Formula	Symmetry	Case	Theory	E_vac − E_CBM [eV]
Ga2AsP	Cm	(010) surface, 17.6 Å film	PBEsol	3.92